Task: estimate the PBEsol result for Ta on B's site in BN [F-43m] (neutral, 2 unpaired electrons).
Answer: shortest Ta–N distance around Ta (×4) 1.90 angstrom